Computed values

At the DD-PBE0 on r2SCAN geometries level, amorphous Ta3N5 with one added Ru atom (ground-state site in each structural model, averaged over models) (remark: not checked against measurements; a learned potential made the glass) shows an ε(+4/+3) − E_v of 0.55 eV and an ε(+3/+2) − E_v of 0.87 eV.

According to DD-RSH-CAM, Ce on the Al site in α-Al2O3 (R-3c) (remark: less sure for a partly filled d or f shell; the carriers may be the host's own; a charge may not be stable; the host's gap may be too wide; not checked against measurements) has an ε(+2/+1) − E_v of 1.45 eV and an E_c − ε(+2/+1) of 8.53 eV.

At the G0W0@r2SCAN + r2SCAN relaxation energies level, interstitial Zn in zinc-blende BN (remark: a lower state may be missing; the guest may have taken a host atom's site; not converged with the cell's size; the host's gap may be too narrow; not checked against measurements) shows an ε(0/-1) − E_v of 4.78 eV and an ε(-1/-2) − E_v of 5.46 eV.

According to DFT (r2SCAN), N on the O site complexed with an O monovacancy in monoclinic HfO2 (minimum-energy configuration at every charge state) (remark: its two charges lie on unlike sites or axes; not checked against measurements) has an ε(0/-1) − E_v of 3.69 eV, a pressure coefficient of the energy separation from the VBM up to the (0/-1) level of 6 meV/GPa and a pressure coefficient of the (0/-1) transition level relative to the conduction band, as depth below the CBM of 0 meV/GPa.

According to DFT (r2SCAN), interstitial Ta in 4H-SiC (P63mc) (net spin 0 μB at charge +3 and 1 μB at charge +2) (remark: this method missed its lab check) has an ε(+3/+2) − E_v of 0.67 eV and an E_c − ε(+3/+2) of 1.94 eV.

According to DFT (r2SCAN), interstitial H complexed with the O self-interstitial in hexagonal La2O3 (minimum-energy configuration at every charge state) (remark: not checked against measurements) has an ε(+1/-1) − E_v of 1.07 eV, a pressure coefficient of the energy separation from the VBM up to the (+1/-1) level of 14 meV/GPa and a pressure coefficient of the (+1/-1) transition level relative to the conduction band, as depth below the CBM of -12 meV/GPa.

According to DFT (r2SCAN), an O monovacancy in InGaZnO4 (P2/m) (cation-ordered structure, O site coordinated by 3 In + 1 Zn, average distance 2.12 Å, total magnetic moment 0 μB for q = +2 and 1 μB for q = +1, metastable configuration for q = +2) (remark: one charge is never the lowest (negative U); this method missed its lab check) has an ε(+2/+1) − E_v of 1.60 eV and an E_c − ε(+2/+1) of 0.19 eV.

According to r2SCAN with HSE06 band edges, Ce on the Y site in C-type Y2O3 (substitutional site 8a, coordination number 6 with O ligands, mean bond length at the site 2.28 Å) (remark: less sure for a partly filled d or f shell; the carriers may be the host's own; a charge may not be stable; the host's gap may be too narrow; not checked against measurements) has an ε(0/-1) − E_v of 5.33 eV and an E_c − ε(0/-1) of 0.32 eV.